Crystal & Space group & Case & Theory & Remark & Formation energy [eV] \\
\hline
cubic perovskite STO & - & H_i⁰, vs. pure elements, 40 atoms/cell & PET-OMat-S+D3(BJ) (machine-learned potential) & - & 3.10 \\
ZrNb2TaSi8 & C222 & neutral Si vacancy (next to 3 Nb, 9 Si and 2 Zr), 36-atom cell, from the pure elements & rev-vdW-DF2 & doubtful: it includes the strain energy of another functional's geometry & 1.81 \\
GaAl3Sb2As2 & No. 38 & Sb_i⁰, vs. pure elements, 32 atoms/cell & WC & doubtful: it includes the strain energy of another functional's geometry & 3.09 \\
TiVO4 & No. 65 & B_i⁰, vs. pure elements, 24 atoms/cell & r2SCAN & doubtful: it includes the strain energy of another functional's geometry & -2.04 \\
In4Te2SeS & No. 156 & In_Se⁰, vs. pure elements, 32 atoms/cell & LDA & doubtful: it includes the strain energy of another functional's geometry & 2.43 \\
YSc2N3 & No. 164 & V_Y⁰, vs. pure elements, 24 atoms/cell & PBE & doubtful: it includes the strain energy of another functional's geometry & 8.04 \\
Ta3NbN4 & Cmm2 & neutral Nb-on-Ta antisite (site 1 of 2), 32-atom cell, from the pure elements & PBEsol & doubtful: it includes the strain energy of another functional's geometry & -0.04 \\
Sn4S4SeTe3 & No. 160 & V_S⁰ (site 1 of 2), vs. pure elements, 24 atoms/cell & PET-MAD-S 1.6 (machine-learned potential) & - & 1.42 \\
Te & C2 & neutral Te vacancy (site 1 of 2), under -2% of biaxial strain in the (11-20) plane, 24-atom cell, from the pure elements & MACE-MPA-0+D3(BJ) (machine-learned potential) & - & 0.60 \\
CdZnSSe & No. 156 & Cd_i⁰, biaxially strained by +1% in the (0001) plane (ordered-cell indices), supercell of 36 atoms, chemical potentials of the pure elements & PBE+D3 & doubtful: it includes the strain energy of another functional's geometry & 2.16 \\
thallium(I) oxide & - & V_Tl⁰ in a sheet, supercell size: 36 atoms, chemical potential limit: O-rich & PBEsol & - & 0.46 \\
BaSrIn2O5 & No. 9 & Ba_Sr⁰, vs. pure elements, 36 atoms/cell & r2SCAN & doubtful: it includes the strain energy of another functional's geometry & 0.19 \\
spinel CdGa2O4 & Fd-3m & neutral Ga-on-Cd antisite, 28-atom cell, from the pure elements & PBE & doubtful: it includes the strain energy of another functional's geometry & -0.61 \\
InGaAsBi & No. 25 & V_Bi⁰, +2.4% biaxial strain in the (100) plane ({100} in the parent tetragonal cell), 32-atom supercell, referenced to the pure elements & PET-OMAD-S (machine-learned potential) & - & 0.91 \\
Y3Au4 & No. 148 & V_Au⁰ (site 3 of 3), supercell size: 28 atoms, chemical potential limit: Au-rich & PBEsol & - & 1.92 \\
Ge4SSe2Te & No. 6 & Ge_Te⁰, vs. pure elements, 32 atoms/cell & LDA & doubtful: it includes the strain energy of another functional's geometry & 1.55 \\
ordered InP0.5As0.5 & No. 6 & V_As⁰ (site 3 of 3), vs. pure elements, 24 atoms/cell & PBE & doubtful: it includes the strain energy of another functional's geometry & 1.88 \\
Ta2WMoS8 & No. 25 & V_S⁰ (site 2 of 4), vs. pure elements, 24 atoms/cell & PBE & doubtful: it includes the strain energy of another functional's geometry & 2.68 \\
Ta2VB6 & No. 166 & B_i⁰, vs. pure elements, 36 atoms/cell & r2SCAN+SOC & doubtful: it includes the strain energy of another functional's geometry & 5.70 \\
ScAl5N6 & No. 146 & V_Al⁰ (site 2 of 3), vs. pure elements, 24 atoms/cell & rev-vdW-DF2 & doubtful: it includes the strain energy of another functional's geometry & 9.34 \\
Sn3PtSe8 & No. 10 & Pt_i⁰, vs. pure elements, 24 atoms/cell & r2SCAN+D3(BJ) & - & 1.08 \\
ordered Sn0.25Si0.75 & No. 187 & V_Si⁰ (next to 1 Si and 3 Sn), supercell size: 32 atoms, chemical potential limit: Si-rich & PBE & - & 1.04 \\
ordered Sn0.125Si0.375Ge0.5 & No. 6 & Ge_Si⁰ (next to 1 Ge and 3 Si), vs. pure elements, 32 atoms/cell & AM05 & doubtful: it includes the strain energy of another functional's geometry & -0.09 \\
BSbO4 & No. 82 & Li_i⁰, vs. pure elements, 24 atoms/cell & r2SCAN+D4 & doubtful: it includes the strain energy of another functional's geometry & -2.76 \\